Simulation summary

DFT-HSE06 gives LiSiB6 in Cmce an ε_inf of 7.46, an index of refraction of 2.73, a birefringence of 0.048, an electronic zero-frequency reflectivity R(0) of 0.215 and an electronic polarisability of 11.5 Å³ per formula unit.

r2SCAN+U predicts that BaMoP2O8 in #2 has a percent change in lattice parameter a per 1% change in volume of 0.42, a Δb/b (%) per 1% ΔV/V of 0.46 and a percentage change in lattice constant c for a volume change of 1% of 0.35.

r2SCAN+rVV10 predicts that Ba3SbBO3 in P63/mmc (at 300 K) has a frequency ω at which the normalized cumulative κ_L of 100 nm grains reaches 50% of 54 cm⁻¹ and a frequency ω at which the normalized cumulative κ_L of 100 nm grains reaches 90% of 201 cm⁻¹.

r2SCAN + SOC gives holes in CaInF5 in C2/c (remark: The holes are so heavy that they may hop rather than move in bands, which the calculation assumes) a Seebeck coefficient at 900 K and a carrier concentration of 1e+18 cm⁻³ of 868 uV/K, a Seebeck coefficient at 900 K and a carrier concentration of 1e+19 cm⁻³ of 670 uV/K, a Seebeck coefficient at 900 K and a carrier concentration of 1e+20 cm⁻³ of 472 uV/K and a Seebeck coefficient at 900 K and a carrier concentration of 1e+21 cm⁻³ of 275 uV/K.

r2SCAN and HSE06 predicts that CoSrN3 in #12 has a static dielectric constant ε_0 of 10.2.

DFT-r2SCAN predicts that Zn2OS in I-42d has a mean phonon frequency ⟨ω⟩ for Zn atoms of 165 cm⁻¹, a mean phonon frequency ⟨ω⟩ for O atoms of 426 cm⁻¹ and a mean phonon frequency ⟨ω⟩ for S atoms of 286 cm⁻¹.

r2SCAN+rVV10 gives HgRb6S4 in #186 a mean Rb on-site force constant of 33 N/m, a mean Hg on-site force constant of 65 N/m and a mean S on-site force constant of 60 N/m.

r2SCAN+rVV10 gives CrCuP2Se6 in #5 a volume per atom of 22.2 Å³/atom.

r2SCAN+rVV10 gives tetragonal SnPbF4 an E above hull of 0.0 meV per atom, a cohesive energy of 4.21 eV per atom, a density of 7.12 g/cm^3 and an energy of formation including the spin-orbit interaction of -2.458 eV per atom. Measurements on SnPbF4 (P4/nmm) find a density of 6.57 g/cm³ (tetragonal, X-ray density).

DFT-r2SCAN predicts that Ta2Pr2O7Cl2 in #12 (remark: 4f levels left out) has an E above hull of 0.0 meV per atom, a density of 7.08 g/cm^3 and an energy of formation including the spin-orbit interaction of -3.250 eV per atom.

DFT-r2SCAN gives SmBS3 in Pna21 (at 600 K) a grain-interior phonon thermal conductivity parallel to a at 100 nm grain size of 0.74 W/mK, a lattice thermal conductivity κ_L of an individual 100 nm crystallite along the b axis of 0.72 W/mK and a single-grain lattice thermal conductivity κ_l (c axis, 100 nm grain) of 0.93 W/mK.

DFT-r2SCAN gives AgCa2SbS4 in #42 a n_a of 2.878, a refractive index for light polarized along the b axis of 2.939 and a refractive index n_c (E ∥ c) of 2.679.